Calculated properties

## orthorhombic rhodium silicide (RhSi) [Pnma], (101) surface, outer planes as cut: Si/Si/Si/Rh2 at depths of 0.0/1.1/1.6/1.8 Å, axes: 5.6 × 3.1 × 6.4 Å
r2SCAN+rVV10//rev-vdW-DF2 results
remark: not checked against measurements
surface energy (at mid-range chemical potentials): 2.65 J/m²

## amorphous InGaZnO₄ with a low mass density of 5.53 g cm⁻³, O atom (bonded to 2 Ga and 1 Zn; 2.35 Å from the defect) at an O vacancy holding one H (charge -1; as H on metal; the missing O was bonded to 1 In and 2 Ga; nearest metals Ga at 1.6 Å, In at 2.1 Å, Ga at 2.5 Å, Zn at 3.4 Å and In at 3.5 Å)
r2SCAN meta-GGA results
remark: such values missed their lab check; a learned potential made the glass; metals trap two of the electrons, and in HSE06 such forms are almost never as stable as charge +1; includes a lasting rearrangement of the glass
quadrupole coupling C_Q of ¹⁷O: 5.04 MHz
field-gradient asymmetry η: 0.54

## Zr-substituted perovskite CaTiO₃ (7 Zr on Ti sites per 8 formula units), single stress-free SQS, space group P1̄, pseudocubic axes a ≤ b ≤ c, single-domain response at 0 K and constant strain
DFT-LDA results
remark: not checked against measurements; r2SCAN+rVV10 overestimates undoped CaTiO3's permittivity
permittivity between fields of ±1 MV/cm (along a): 68.6
polarization induced by 1 MV/cm (along a): 5.99 μC/cm²
energy density stored at 1 MV/cm (along a): 2.87 J/cm³

## monoclinic hafnia, N incorporated on the O sublattice adjacent to an O vacancy, ground-state configuration in each charge state
r2SCAN meta-GGA results
remark: the supercell may bias an open shell's anisotropy; not checked against measurements
lowest principal value of the elastic dipole (positive if it expands the crystal) (charge 0): -1.2 eV
middle principal value of the elastic dipole (positive if it expands the crystal) (charge 0): -0.4 eV
highest principal value of the elastic dipole (positive if it expands the crystal) (charge 0): 1.5 eV

## TiN(111), with a full layer of NH in the places of the next N, band of the bend of NH bonded to three Ti (mixed with the skeletal bend at NH bonded to three Ti; the 3rd highest in wavenumber of 3 such; 17 modes per cell), in-plane cell area of 0.9 nm²
DFT (PBEsol) results
remark: such values missed their lab check in r2SCAN+rVV10; an idealized termination
harmonic wavenumber (intensity-weighted mean): 478 cm-1

## (2×1) phase of H-covered Si(001), reaction H* + H* → H2(g) (recombinative desorption) at neighbouring atoms of two dimers in one row (Ge-H and Ge-H), A = 2.36 nm² per surface cell
rev-vdW-DF2//r2SCAN+rVV10 results
remark: not checked against measurements
reaction energy (to the separated products): 1.54 eV
reaction energy (to the adsorbed products, before desorption): 1.46 eV
desorption energy of the gaseous product: 0.08 eV

## gaseous ReBr2, name: rhenium dibromide
ωB97M-V without VV10//ωB97X-D3(BJ) results
dipole moment: 0.00 D

## a free-standing (-111) film of 3 cation layers cut from monoclinic (P21/c) ZrO2, with 4 H2O taken up on each face per 44 Å² cell
one-shot HSE06 on r2SCAN+rVV10 orbitals and geometries results
remark: not checked against measurements
energy relative to the bulk monoclinic (P21/c) phase and free H2O at 0 K: -128.5 meV per cation

## the reaction Mo(CH2CHCHCH2)3* → Mo(CH2CHCHCH2)2(CH2CHCCH2)* + H* on Mo(110)
r2SCAN+rVV10//rev-vdW-DF2 results
remark: the same calculation in rev-vdW-DF2 missed its lab check
activation barrier from the adsorbed reactant: 0.53 eV
energy of the transition state relative to the gas-phase reactant: -6.41 eV

## AlF₃/α-AlF₃(011̄2) with one AlF₃ unit added, reaction Al* + F* + Al(CH3)3(g) → Al(CH3)* + AlF(CH3)2(g) at the added Al atom (originally bonded to 5 F), surface area of 1.92 nm² per cell
r2SCAN+rVV10 results
remark: not checked against measurements
reaction energy of the ligand's uptake: -0.30 eV

## an adatom of H on free-standing monolayer GeS (puckered)
rev-vdW-DF2 results
most stable charge with Fermi level in mid gap: 1 e

## F-adsorbed Al(111) (θ = 14.5 F/nm², initially adsorbate-free surface), surface area of 0.83 nm² per cell
r2SCAN+rVV10 results
remark: a rebuilt layer, which a real surface needn't reach; from a provisional projection
mean ICOHP of the intact back bonds to Al before the modification (surface Al bonded to 1 F of the added atoms): -1.91 eV
mean ICOHP of the intact back bonds to Al after the modification (surface Al bonded to 1 F of the added atoms): -2.16 eV

## monoanion [Te(C₆H₅O₇)(OH)₄]⁻ in water solution, octahedral, singlet, ligand bound by 1 alcohol O and 1 carboxyl O, protonated at carboxyl O; ligand, in any protonation state: citrate
B3LYP-D4/C-PCM with 12 explicit outer waters results
mean bond length from Te to the ligand's alcohol O: 1.998 Å
mean bond length from Te to the ligand's carboxyl O: 2.063 Å
mean bond length from Te to hydroxide: 1.945 Å
number of hydrogen bonds donated to the outer waters: 3
number of hydrogen bonds accepted from the outer waters: 7

## SiCl₂I₂ adsorbate on NiSi₂(111), Si-terminated
detailed balance with unit sticking on optB88-vdW//rev-vdW-DF2 results
remark: the same calculation in rev-vdW-DF2 missed its lab check on binding energies
log10 of the desorption rate constant in s⁻¹ (200 °C): 10.2
log10 of the desorption rate constant in s⁻¹ (300 °C): 11.3
log10 of the desorption rate constant in s⁻¹ (400 °C): 12.1

## step in which adsorbed Rh(CH₂CHCHCH₂) and adsorbed O react to give adsorbed Rh(CH₂CHCCH₂) and adsorbed OH on Rh(211)
harmonic transition-state theory on optB88-vdW//rev-vdW-DF2 results
remark: the same calculation in rev-vdW-DF2 missed its lab check on barriers
log10 of the forward rate constant in s⁻¹ (200 °C, per site at unit coverages): -3.8
log10 of the forward rate constant in s⁻¹ (300 °C, per site at unit coverages): -0.9
log10 of the forward rate constant in s⁻¹ (400 °C, per site at unit coverages): 1.1
log10 of the backward rate constant in s⁻¹ (300 °C, per site at unit coverages): -0.4

## cubic gallium arsenide, F incorporated on the As sublattice, neutral charge state, relaxed off-site F, interstitial-vacancy-like configuration
DFT (PBEsol) results
distance from F to Ga (the 2 nearest Ga among the neighbors of F and of its starting site): 2.04 Å
stretching force constant between F and Ga (the 2 nearest Ga among the neighbors of F and of its starting site): 2.1 eV/Å²
distance from F to Ga (the 3rd to 4th nearest Ga among the neighbors of F and of its starting site): 2.97 Å
stretching force constant between F and Ga (the 3rd to 4th nearest Ga among the neighbors of F and of its starting site): 0.0 eV/Å²